{"compound": "rock-salt AgF", "system": "-1.2% [001] uniaxial strain", "method": "revPBE", "remark": "doubtful", "mean density of states in a window of roughly ±0.2 eV centred on E_F [states/eV per atom]": 0.162}
{"compound": "cristobalite-type BPO4", "space_group": "I-4", "system": "-1.5% uniaxial strain along [110]", "method": "hybrid DFT (HSE06)", "computed energy gap [eV]": 9.3}